Ir2ZnSi in P4/mmm, (102) surface
functional: r2SCAN
WF: 5.19 eV

InVO2(001) surface in C2/m, no. 12
functional: r2SCAN
WF: 3.46 eV